Simulation summary

HSE run on K3NaCu2As2 (Pm), Pb substituting for Na, 1 in 4 (remark: doubtful) finished: substitutional energy = 1.49 eV
r2SCAN+D3(BJ)-ATM run on GeSiN2O (#25), phosphorus dopant on a nitrogen site (PN) (next to 1 Ge and 2 Si), site fraction 1/16 (remark: doubtful: the cell isn't fully relaxed) finished: substitutional energy = 2.63 eV
PET-MAD-S 1.6 (machine-learned potential) run on La2Ag2O5 (C2/m), Hg substituting for Ag, 1 in 8 finished: substitutional energy = 0.27 eV
r²SCAN run on Nb5Ba2O9 (#123), radium dopant on a barium site (RaBa), site fraction 1/4 finished: substitutional energy = 0.46 eV
r²SCAN run on Zn5YMg7 (#5), cadmium dopant on a zinc site (CdZn) (12-fold site), site fraction 1/10 finished: substitutional energy = 0.03 eV
MACE-MPA-0 (machine-learned potential) run on beta-B3Si, thallium dopant on a silicon site (TlSi) (site 1 of 2), site fraction 1/16 finished: substitutional energy = 1.95 eV
HSE run on Ag6SiSO8 (I41/amd), Se substituting for Ag (5-fold site), 1 in 12 finished: substitutional energy = 0.74 eV
PET-OMAD-S (machine-learned potential) run on Pd9Y2Te (#123), zirconium dopant on an yttrium site (ZrY), site fraction 1/4 finished: substitutional energy = -0.10 eV
PET-MAD-S 1.6 (machine-learned potential) run on Ga2HgPo4 (#121), zinc dopant on a gallium site (ZnGa), site fraction 1/10 finished: substitutional energy = 0.11 eV
GAM run on Ru2PtAl3 (Cmmm), Cd substituting for Al (14-fold site), 1 in 12 (remark: doubtful: it includes the strain energy of another functional's geometry) finished: substitutional energy = 2.86 eV
AM05 run on LaZnSi (P63/mmc), In substituting for Zn, 1 in 12 (remark: doubtful: it includes the strain energy of another functional's geometry) finished: substitutional energy = 0.27 eV
PET-MAD-S 1.6+D3(BJ) (machine-learned potential) run on AlGa3In3Sb7 (#8), tin dopant on an indium site (SnIn) (site 2 of 3), site fraction 1/9 finished: substitutional energy = 0.52 eV
r2SCAN+SOC run on Zn3AuIr2 (#123), magnesium dopant on a zinc site (MgZn) (next to 4 Au, 4 Ir and 6 Zn), site fraction 1/12 (remark: doubtful: it includes the strain energy of another functional's geometry) finished: substitutional energy = -0.53 eV
GGA-PBEsol run on CuNiCoSi (#216), manganese dopant on a cobalt site (MnCo), site fraction 1/8 finished: substitutional energy = 0.44 eV
SevenNet-0 (machine-learned potential) run on FeRuLaSi2 (#119), zirconium dopant on a lanthanum site (ZrLa), site fraction 1/5 finished: substitutional energy = 0.51 eV
MACE-MPA-0 (machine-learned potential) run on β-W-type InNb3, gallium dopant on an indium site (GaIn), site fraction 1/8 finished: substitutional energy = -0.82 eV
PET-OMat-S (machine-learned potential) run on Ag3AuY2 (#99), strontium dopant on an yttrium site (SrY) (next to 6 Ag and 4 Au), site fraction 1/8 finished: substitutional energy = 0.91 eV
MACE-MPA-0 (machine-learned potential) run on HgCd5S3Se3 (#8), indium dopant on a cadmium site (InCd) (site 1 of 5), site fraction 1/15 finished: substitutional energy = 0.26 eV
r2SCAN+rVV10 run on CrMgF6 (#148), iron dopant on a chromium site (FeCr), site fraction 1/4 finished: substitutional energy = 3.09 eV
r²SCAN run on Ni4Pt3Co2 (#12), silver dopant on a platinum site (AgPt) (next to 3 Co, 7 Ni and 2 Pt), site fraction 1/12 finished: substitutional energy = 1.26 eV
GGA-PBEsol run on alpha-Sn (Fd-3m), Co substituting for Sn, 1 in 32 finished: substitutional energy = 1.87 eV
rVV10 run on β-zinc oxalate, silver dopant on a zinc site (AgZn), site fraction 1/4 finished: substitutional energy = 3.24 eV
HSE run on Cd3SbClI2 (#6), bromine dopant on an iodine site (BrI) (2-fold site), site fraction 1/8 finished: substitutional energy = -0.35 eV
HSE run on TaNb3Mo (P-1), Bi substituting for Ta, 1 in 6 finished: substitutional energy = 0.42 eV